According to r2SCAN+rVV10 with HSE06 band edges, Nb on Ge's site in alpha-GeSe (space group Pnma) (in the growth that favours it most, with chemical potentials relative to the elements of -2.13 eV for Nb and 0 eV for Ge) (remark: not checked against measurements) has a ΔEf(q = +3) with the Fermi energy at the VBM of 1.81 eV, a ΔEf(q = +2) with the Fermi energy at the VBM of 1.77 eV, a ΔEf(q = +1) with the Fermi energy at the VBM of 1.88 eV, a ΔEf(q = 0) with the Fermi energy at the VBM of 2.33 eV, a ΔEf(q = -1) with the Fermi energy at the VBM of 3.45 eV and a ΔEf(q = -2) with the Fermi energy at the VBM of 4.79 eV.

At the r2SCAN with HSE06 band edges level, a H atom occupying an As lattice site in luzonite Ga0.75Al0.25As (ordered alloy, under the most favorable growth conditions for the defect, Δμ_H = -0.71 eV and Δμ_As = -0.9 eV relative to the elemental phases) (remark: not checked against measurements) shows a ΔEf(q = +2) with the Fermi energy at the VBM of 1.96 eV, a ΔEf(q = +1) with the Fermi energy at the VBM of 2.80 eV, a ΔEf(q = 0) with the Fermi energy at the VBM of 3.21 eV, a ΔEf(q = -1) with the Fermi energy at the VBM of 4.36 eV, a ΔEf(q = -2) with the Fermi energy at the VBM of 5.50 eV and an E_form (EF at midgap) of 3.21 eV.

At the r2SCAN with HSE06 band edges level, a Ba atom occupying a Ga lattice site in ordered Ga0.25Al0.75P (space group P-43m) (ordered alloy, under the most favorable growth conditions for the defect, Δμ_Ba = -2.41 eV and Δμ_Ga = -0.74 eV relative to the elemental phases) (remark: not converged with the cell's size; the defect may not keep this charge in a larger cell; not checked against measurements) shows a ΔEf(q = +2) with the Fermi energy at the VBM of 3.77 eV.

According to HSE06 hybrid DFT, In on C's site in Si2CN4 (space group Aea2) (with the pure elements as reservoirs) (remark: not checked against measurements) has a ΔEf(q = -2) with the Fermi energy at the VBM of 11.55 eV and a ΔEf(q = -3) with the Fermi energy at the VBM of 16.07 eV.

According to r2SCAN+rVV10 with HSE06 band edges, a Cd atom occupying an In lattice site in ordered In0.75Al0.25As (space group P-43m) (ordered alloy, under the most favorable growth conditions for the defect, Δμ_Cd = -0.17 eV and Δμ_In = -0.61 eV relative to the elemental phases) (remark: not checked against measurements) has a ΔEf(q = 0) with the Fermi energy at the VBM of 0.81 eV, a ΔEf(q = -1) with the Fermi energy at the VBM of 0.92 eV and an E_form (EF at midgap) of 0.40 eV.

According to r2SCAN with HSE06 band edges, Ir on Nb's site in ferroelectric LiNbO3 (space group R3c) (in the growth that favours it most, with chemical potentials relative to the elements of -0.66 eV for Ir and -7.72 eV for Nb) (remark: not checked against measurements) has a ΔEf(q = +4) with the Fermi energy at the VBM of -4.64 eV, a ΔEf(q = +3) with the Fermi energy at the VBM of -3.64 eV, a ΔEf(q = +2) with the Fermi energy at the VBM of -2.52 eV, a ΔEf(q = +1) with the Fermi energy at the VBM of -1.18 eV, a ΔEf(q = 0) with the Fermi energy at the VBM of 1.29 eV and a ΔEf(q = -1) with the Fermi energy at the VBM of 4.06 eV.

At the r2SCAN with HSE06 band edges level, an Y atom occupying a Bi lattice site in ferroelectric SrBi2Ta2O9 (at the chemical-potential limit giving the lowest formation energy, Δμ(Y) = -6.54 eV, Δμ(Bi) = 0 eV (elemental references)) (remark: not checked against measurements) shows a ΔEf(q = +4) with the Fermi energy at the VBM of -2.75 eV, a ΔEf(q = +3) with the Fermi energy at the VBM of -1.75 eV, a ΔEf(q = 0) with the Fermi energy at the VBM of 0.59 eV and an E_form (EF at midgap) of 0.59 eV.

According to r2SCAN with HSE06 band edges, Zn at an interstitial site in rhombohedral BaTiO3 (best-case growth conditions for incorporation, μ_Zn = 0 eV with the elemental standard state as zero) (remark: a lower state may be missing; not checked against measurements) has a ΔEf(q = +2) with the Fermi energy at the VBM of -1.76 eV, a ΔEf(q = +1) with the Fermi energy at the VBM of 1.78 eV and an E_form (EF at midgap) of 2.20 eV.